Simulation summary

crystal; case; functional; remark; result
bare Ta(110) substrate; ordered monolayer of the carboxylic acid C12H24O2 (R-COOH → RCOO* + ½ H2, R = undecyl); optB88-vdW on rev-vdW-DF2 geometries; "this kind of calculation missed its lab check; at one density or more, a carboxylate has bent over, and binds through its carbon too"; packing density with the lowest energy per molecule (out of 3.72, 4.35 and 5.21) 3.72 molecules/nm²
bare Al(111) substrate; ordered monolayer of the phosphonic acid C18H39O3P (R-PO(OH)2 → RPO3H* + ½ H2, R = octadecyl); r2SCAN+rVV10 on rev-vdW-DF2 geometries; this kind of calculation missed its lab check; packing density with the lowest energy per molecule (out of 3.63, 4.15 and 4.84) 3.63 molecules/nm²